DFT results

Formula; Symmetry; System; Theory; Result
Bi3TaO7; C222_1; Mo-on-Ta substitution, 1/4 substitution; r2SCAN meta-GGA; "lattice constant a 7.872 Å; lattice constant b 10.93 Å; lattice constant c 7.633 Å; mean distance from the doped site to its 6 nearest neighbours 1.986 Å; change in volume per atom 0.301 %"
FeCoGaSi(110) surface; F-43m; 3.9 Å slab; HSE06 hybrid DFT; "spin polarisation near the Fermi level 73.81 %; largest spin moment on one atom 2.812 μB"